Simulation summary

## trigonal AgYSe$_{2}$ (space group #156)
DFT (PBE) results
remark: doubtful
mean electronic dielectric constant ε$_{∞}$: 7.550

## trigonal ScAlN$_{2}$ (space group #156)
DFT-LDA results
mean electronic dielectric constant ε$_{∞}$: 5.941

## diamond (carbon), P = 6 GPa
DFT (PBE) results
mean electronic dielectric constant ε$_{∞}$: 5.836
n$_{∞}$ (orientational average): 2.416
refractive index difference n$_{e}$ − n$_{o}$: 0.000
measured: C (diamond, Fd-3m) at ambient pressure: electronic permittivity 5.85 (square of refractive index), refractive index 2.419 (at 589 nm, yellow light); C (graphite, P63/mmc) at ambient pressure: size of the birefringence 0.5 (single crystal)

## orthorhombic Al$_{4}$As$_{3}$Sb (space group #25)
DFT (PBEsol) results
remark: doubtful
mean electronic dielectric constant ε$_{∞}$: 10.46
n$_{∞}$ (orientational average): 3.235